crystal  symmetry  method  density [g/cm3]  mean NN distance [Å]  a [Å]  unit-cell edge length b [Å]  lattice constant c [Å]  average distance from the Te site to its 6 nearest neighbors [Å]
Te3MoO12  Cmmm  DFT-LDA  5.223  1.878  7.526  15.05  3.765  1.884